Simulation summary

Within SG4, MoPt2-type Pt2V (biaxially strained by -2.25% in the (010) plane, cell otherwise fixed) is found to have a lowest optical-branch frequency at the BZ center (negative for an imaginary mode) of 120.4 cm⁻¹.

Within PET-MAD-S 1.6 (machine-learned potential), NbTiC in Pmmn is found to have a lowest optical-branch frequency at the BZ center (negative for an imaginary mode) of 125.5 cm⁻¹.

PbSnSeTe in P21/m was studied in evGW@r2SCAN, where its calculated bandgap energy equals 0.42 eV.

Within DFT-LDA, tetragonal Ga3Fe4 in No. 139 is found to have a net spin moment of 1.31 μ_B/atom.

Within HSE06 hybrid DFT, orthorhombic RuHf2N3 in No. 71 (in the Hf2NbN3 lattice) is found to have a calculated bandgap energy of 0.00 eV.

Within MACE-MPA-0 (machine-learned potential), trigonal NbSi3C4 in No. 156 is found to have a VRH shear modulus G of 92.57 GPa, a Hill Young's modulus E_H of 235.3 GPa, a second-order elastic constant C11 of 321.5 GPa, a second-order elastic constant C12 of 110.8 GPa, a second-order elastic constant C13 of 88.56 GPa and a second-order elastic constant C33 of 321.6 GPa.

tetragonal BiAg3Te4 in No. 139 was studied in HSE06 hybrid DFT (remark: without LO-TO splitting), where its top zone-centre optical mode equals 110 cm⁻¹.

Within CHGNet 0.3.0 (machine-learned potential), monoclinic Bi2Ba2O2S3 in No. 12 (-0.75% biaxial strain parallel to (100)) is found to have a mean atomic volume of 25.2 Å³/atom.